compound; system; theory; remark; E_surf (mean of both faces) [J/m2]; energy with respect to the bulk monoclinic (P21/c) phase [meV per cation]
Pbcn ZrO₂ (010) slab in vacuum (8 cation layers); Miller indices referred to a 5.0 × 5.6 × 5.2 Å cell, clean surface; PBEsol on r2SCAN+rVV10 geometries; "not checked against measurements; the Pbcn crystal isn't quite a minimum; it may have no barrier to the lower form; only metastable"; 2.40; 648.5